DFT results

formula & symmetry & system & method & result \\
\hline
V$_4$CN$_3$ & Cmmm & - & LDA & lowest ω$_{opt}$(Γ) (< 0 if imaginary) 117.6 cm⁻¹ \\
D022 VNi$_3$ & - & at 6 GPa & GGA-PBEsol & near-Fermi-level density of states (DOS, window half-width ≈ 0.2 eV) 0.640 states/eV per atom; average electron speed at the Fermi level 2.806 10⁵ m/s \\